parallel bilayer of GaSe-type AlS on H-MoTe2 with its upper layer shifted 7/12 of the cell's long diagonal from AbA AbbA stacking, sites lettered from the bottom, anions in capitals, strained to a common lattice, AbA BccB is at 1/3
functional: r2SCAN+rVV10
remark: not checked against measurements
energy relative to AbA BccB stacking: 13.44 meV per unit cell
interlayer spacing between the facing atomic planes: 3.542 Å
electrostatic potential step (vacuum above minus below): 70.4 mV